Computed values

Zr3As [Pm-3n]
functional: LDA
remark: without LO-TO splitting
highest zone-center phonon frequency: 224 cm-1

Cd3InGa2P3Se3 [Cm]
functional: PET-OMAD-S (machine-learned potential)
formation energy: -0.40 eV/atom

Ag2WS4 [I-42m], cell parameters taken from Ag2WSe4
functional: HSE06
computed band gap: 2.13 eV

PdRh2Ga3 [P4/mmm]
functional: HSE06
remark: without LO-TO splitting
highest zone-center phonon frequency: 236 cm-1

Fe2Al3 [P-3m1], cell parameters taken from Fe2Ga3
functional: PBEsol
density of states within about 0.2 eV of the Fermi level: 0.842 states/eV per atom
spin polarisation near the Fermi level: -53.84 %
largest spin moment on one atom: 1.735 μB

PtPd3 [P-6m2], cell parameters taken from PtAu3
functional: r²SCAN
computed band gap: 0.00 eV

Hg2Zn6S5Se3 [P3m1]
functional: HSE06
computed smallest direct gap: 0.883 eV
hole mass (harmonic mean over directions): 0.356 m_e

HfZr2N3 [P-6m2]
functional: LDA
volume: 11.4 Å³/atom

theta-TaN [P-6m2], +0.75% biaxial strain in the (10-10) plane
functional: PBEsol
remark: without LO-TO splitting
highest zone-center phonon frequency: 537 cm-1

LuCo2BGe [I4mm]
functional: PBEsol
phonon-limited resistivity at 300 K: 11.2 μΩ cm

TaV3Rh4 [I4/mmm]
functional: PBEsol
formation energy: -0.39 eV/atom

Ni3PdAg [C2/c]
functional: r²SCAN
volume: 12.9 Å³/atom

SbNO [P32]
functional: PBEsol
remark: doubtful
static dielectric constant: 10.5

W2MoGeC4 [P3m1], on the lattice of W2MoSiC4
functional: HSE06
computed band gap: 0.00 eV

MgZnRb2F6 [Fm-3m]
functional: PET-MAD-S 1.6 (machine-learned potential)
formation energy: -3.20 eV/atom

B7N4Sb3 [I-4m2]
functional: SCAN+rVV10
formation energy: 0.16 eV/atom